DFT results

* tetragonal CoMnSrP<sub>2</sub> [I-4m2]: hybrid DFT (HSE06) (remark: without LO-TO splitting) top zone-centre optical mode 441 1/cm
* tetragonal TlCs<sub>4</sub>I<sub>4</sub>Cl [I4], [100] axis strained uniaxially by -1.6%: DFT (r2SCAN) (remark: without LO-TO splitting) top zone-centre optical mode 110 1/cm
* Be2SnGeAs4 [I-4], +1% biaxial strain in the (001) plane: DFT (PBEsol) (remark: without LO-TO splitting) top zone-centre optical mode 545 1/cm
* cubic AlAgIrZr [F-43m]: hybrid DFT (HSE06) (remark: without LO-TO splitting) top zone-centre optical mode 242 1/cm
* orthorhombic NiNbTa [Fmmm]: SevenNet-l3i5 (machine-learned potential) (remark: without LO-TO splitting) top zone-centre optical mode 322 1/cm
* orthorhombic ordered Zr<sub>2</sub>Si<sub>0.5</sub>Ge<sub>0.5</sub> [Imma]: DFT (r2SCAN) (remark: without LO-TO splitting) top zone-centre optical mode 323 1/cm
* cubic OsNbP [F-43m]: DFT (r2SCAN) (remark: without LO-TO splitting) top zone-centre optical mode 259 1/cm
* orthorhombic Ga<sub>2</sub>VTa [Amm2]: DFT (r2SCAN) (remark: without LO-TO splitting) top zone-centre optical mode 312 1/cm
* triclinic GaBr<sub>2</sub>I [P-1], external pressure of 2 GPa: PET-OMat-S+D3(BJ) (machine-learned potential) (remark: without LO-TO splitting) top zone-centre optical mode 308 1/cm
* tetragonal GaCuMg<sub>2</sub>Te<sub>4</sub> [I-42m]: DFT (PBEsol) (remark: without LO-TO splitting) top zone-centre optical mode 275 1/cm
* monoclinic Sn<sub>2</sub>Cu<sub>2</sub>Eu [C2/m]: hybrid DFT (HSE06) (remark: without LO-TO splitting) top zone-centre optical mode 201 1/cm
* trigonal In<sub>6</sub>P<sub>5</sub>Sb [P3m1]: PET-OMat-S (machine-learned potential) (remark: without LO-TO splitting) top zone-centre optical mode 312 1/cm
* tetragonal AlZnPdRh [P4mm], external pressure of 3 GPa: DFT (r2SCAN) (remark: without LO-TO splitting) top zone-centre optical mode 341 1/cm
* 1T-silicon ditelluride [P-3m1], (0001)-plane biaxial strain: +1.2%: r²SCAN+rVV10 (remark: without LO-TO splitting) top zone-centre optical mode 330 1/cm
* rhombohedral RhKF<sub>6</sub> [R-3], external pressure of 15 GPa: DFT (r2SCAN) (remark: without LO-TO splitting) top zone-centre optical mode 679 1/cm
* CoInSi [P21/m], +1% biaxial strain in the (010) plane: DFT (r2SCAN) (remark: without LO-TO splitting) top zone-centre optical mode 392 1/cm
* orthorhombic AlSrBaGe [Amm2]: hybrid DFT (HSE06) (remark: without LO-TO splitting) top zone-centre optical mode 259 1/cm
* monoclinic CdCu<sub>2</sub>SiSTe<sub>2</sub>Se [Cm]: PET-OMAD-S (machine-learned potential) (remark: without LO-TO splitting) top zone-centre optical mode 428 1/cm
* MgBi4O8 [P-1]: DFT (r2SCAN) (remark: without LO-TO splitting) top zone-centre optical mode 557 1/cm
* Ca2PtNiGe2 [P-4m2]: HISS (remark: without LO-TO splitting) top zone-centre optical mode 221 1/cm
* monoclinic HgCu<sub>2</sub>SiS<sub>4</sub> [Pc], [001], [010] shear strain component = +4.5%: DFT (PBEsol) (remark: without LO-TO splitting) top zone-centre optical mode 503 1/cm
* tetragonal Zn<sub>2</sub>SnCdTe<sub>4</sub> [I-4], [001] axis strained uniaxially by +0.75%: PET-OMat-S (machine-learned potential) (remark: without LO-TO splitting) top zone-centre optical mode 159 1/cm
* ZnPbF6 [R-3], +3% uniaxial strain along [1-100]: hybrid DFT (HSE06) (remark: without LO-TO splitting) top zone-centre optical mode 584 1/cm
* trigonal GaIn<sub>2</sub>YN<sub>4</sub> [P3m1]: PET-MAD-S 1.6 (machine-learned potential) (remark: without LO-TO splitting) top zone-centre optical mode 659 1/cm